Computed values

We ran rMS-RPBEl on HfFeAl5 in P4/mmm (-2.4% biaxial strain in the (110) plane) and found that its volume is 15.6 Å³/atom.